When ε-FeSi-type nickel monosilicide (under uniaxial strain of +2% in the [001] direction, other dimensions fixed) is calculated with DFT (PBE), the mean density of states in a window of roughly ±0.2 eV centred on E_F is 0.356 states/eV per atom, the strain energy per atom is 2.863 meV/atom and the longitudinal stress in uniaxial tension (+) or compression (−) is 4.027 GPa.
When Ta2NbC3 (P-3m1) is calculated with WC, the mean density of states in a window of roughly ±0.2 eV centred on E_F is 0.319 states/eV per atom.
When B2 NiMn is calculated with DFT (PBEsol), the mean density of states in a window of roughly ±0.2 eV centred on E_F is 0.769 states/eV per atom, the mean Fermi velocity ⟨v_F⟩ is 3.413 10⁵ m/s, the spin polarisation in the vicinity of the Fermi level is -64.66 %, the Hill-averaged shear modulus G_H is 45.05 GPa, the E_VRH is 124.4 GPa and the largest on-site spin moment is 3.429 μB.
When LaIr3Si2 (No. 191) (P = 7.5 GPa) is calculated with rev-vdW-DF2, the mean density of states in a window of roughly ±0.2 eV centred on E_F is 0.233 states/eV per atom.
We ran optB88-vdW on AlP2N3 (No. 42) and found that its mean density of states in a window of roughly ±0.2 eV centred on E_F is 0.161 states/eV per atom.
We ran DFT-LDA on MnFeAlAs (No. 4) (under uniaxial strain of -1% in the [100] direction) and found that its mean density of states in a window of roughly ±0.2 eV centred on E_F is 0.834 states/eV per atom, its spin polarisation in the vicinity of the Fermi level is -29.73 % and its largest on-site spin moment is 1.816 μB.
When PtNi3Si4 (No. 65) (in the PtNi3Al4 lattice) is calculated with DFT (PBEsol), the mean density of states in a window of roughly ±0.2 eV centred on E_F is 0.367 states/eV per atom.
When a sheet of WTe2 is calculated with DFT (PBEsol), the mean density of states in a window of roughly ±0.2 eV centred on E_F is 0.159 states/eV per atom.
We ran DFT-LDA on AlBNP (P3m1) (on the lattice of AlBNAs) and found that its mean density of states in a window of roughly ±0.2 eV centred on E_F is 0.215 states/eV per atom.
We ran DFT-LDA on WCrGe2Si2 (No. 38) (under biaxial strain of -1% in the (100) plane) (remark: doubtful) and found that its mean density of states in a window of roughly ±0.2 eV centred on E_F is 0.149 states/eV per atom.
We ran DFT (PBE) on nickel trialuminide (NiAl3) (No. 139) and found that its mean density of states in a window of roughly ±0.2 eV centred on E_F is 0.501 states/eV per atom, its mean Fermi velocity ⟨v_F⟩ is 6.886 10⁵ m/s, its intraband plasma frequency ω_p (isotropic average) is 7.243 eV, its Drude ħω_p (ab-plane component) is 7.368 eV, its ω_p ∥ c is 6.987 eV and its orientation-averaged ρλ product is 7.382 10⁻¹⁶ Ω m².
When TiMoSe2Te2 (P3m1) is calculated with DFT-LDA, the mean density of states in a window of roughly ±0.2 eV centred on E_F is 0.406 states/eV per atom.
We ran LAK on B1 yttrium bismuthide and found that its mean density of states in a window of roughly ±0.2 eV centred on E_F is 0.121 states/eV per atom.
We ran r2SCAN+rVV10 on Mo2Co (No. 225) (P = 1.5 GPa) and found that its mean density of states in a window of roughly ±0.2 eV centred on E_F is 1.174 states/eV per atom and its mean Fermi velocity ⟨v_F⟩ is 3.545 10⁵ m/s.
When platinum monogermanide (PtGe) (No. 216) is calculated with DFT (PBEsol), the mean density of states in a window of roughly ±0.2 eV centred on E_F is 0.428 states/eV per atom and the mean Fermi velocity ⟨v_F⟩ is 9.379 10⁵ m/s.
We ran LDA (VWN) on TiNb2N3 (No. 164) and found that its mean density of states in a window of roughly ±0.2 eV centred on E_F is 0.453 states/eV per atom.
When Sr2ZrRuO6 (No. 123) (P = 4 GPa) is calculated with RPBE (remark: doubtful), the mean density of states in a window of roughly ±0.2 eV centred on E_F is 0.291 states/eV per atom and the largest on-site spin moment is 1.282 μB.
When tantalum arsenide (TaAs) (No. 194) is calculated with DFT (PBE), the mean density of states in a window of roughly ±0.2 eV centred on E_F is 0.323 states/eV per atom.
When Y2GaP3 (P-6m2) is calculated with DFT (PBE) (remark: doubtful), the mean density of states in a window of roughly ±0.2 eV centred on E_F is 0.295 states/eV per atom.
We ran DFT (PBE) on ZrTiSiGe (Pm) (+1.5% biaxial strain in the (001) plane) and found that its mean density of states in a window of roughly ±0.2 eV centred on E_F is 0.275 states/eV per atom.
When CoAg (P-6m2) is calculated with LAK, the mean density of states in a window of roughly ±0.2 eV centred on E_F is 0.388 states/eV per atom, the mean Fermi velocity ⟨v_F⟩ is 6.230 10⁵ m/s, the spin polarisation in the vicinity of the Fermi level is -40.91 % and the largest on-site spin moment is 2.018 μB.
When RuCoNi2 (No. 216) is calculated with optB88-vdW, the mean density of states in a window of roughly ±0.2 eV centred on E_F is 1.583 states/eV per atom, the mean Fermi velocity ⟨v_F⟩ is 1.687 10⁵ m/s, the spin polarisation in the vicinity of the Fermi level is 2.78 % and the largest on-site spin moment is 1.709 μB.
We ran DFT (PBEsol) on PbRuP2 (No. 160) (P = 4 GPa) and found that its mean density of states in a window of roughly ±0.2 eV centred on E_F is 0.618 states/eV per atom and its mean Fermi velocity ⟨v_F⟩ is 4.722 10⁵ m/s.
When MnIrPt4Al2 (No. 166) is calculated with DFT (r2SCAN), the mean density of states in a window of roughly ±0.2 eV centred on E_F is 0.525 states/eV per atom, the spin polarisation in the vicinity of the Fermi level is 0.75 % and the largest on-site spin moment is 3.904 μB.
When VTaCSi (No. 160) is calculated with DFT (PBE), the mean density of states in a window of roughly ±0.2 eV centred on E_F is 0.906 states/eV per atom and the mean Fermi velocity ⟨v_F⟩ is 3.462 10⁵ m/s.
When La2AgGaSb4 (P-4m2) is calculated with DFT-LDA, the mean density of states in a window of roughly ±0.2 eV centred on E_F is 0.429 states/eV per atom.
When Sr2HfRuO6 (No. 12) is calculated with vdW-DF2, the mean density of states in a window of roughly ±0.2 eV centred on E_F is 0.331 states/eV per atom, the spin polarisation in the vicinity of the Fermi level is -99.62 % and the largest on-site spin moment is 1.358 μB.
We ran TPSS on Ga2AsSb (R3m) (remark: doubtful) and found that its mean density of states in a window of roughly ±0.2 eV centred on E_F is 0.026 states/eV per atom.
When Cu2Al3 (No. 71) (under uniaxial strain of +0.8% in the [100] direction) is calculated with PBE+D3(BJ), the mean density of states in a window of roughly ±0.2 eV centred on E_F is 0.349 states/eV per atom.
When PdAg3 (I4/mmm) (+3% uniaxial strain along [001], other dimensions held) is calculated with DFT-LDA, the mean density of states in a window of roughly ±0.2 eV centred on E_F is 0.295 states/eV per atom, the mean Fermi velocity ⟨v_F⟩ is 9.790 10⁵ m/s, the strain energy per atom is 7.551 meV/atom and the longitudinal stress in uniaxial tension (+) or compression (−) is 5.171 GPa.
We ran DFT (PBE) on HgZnTe2 (No. 166) (in the CdZnTe2 lattice) and found that its mean density of states in a window of roughly ±0.2 eV centred on E_F is 0.587 states/eV per atom and its mean Fermi velocity ⟨v_F⟩ is 6.121 10⁵ m/s.
We ran DFT-LDA on YCd3 (No. 225) and found that its mean density of states in a window of roughly ±0.2 eV centred on E_F is 0.309 states/eV per atom and its mean Fermi velocity ⟨v_F⟩ is 8.537 10⁵ m/s.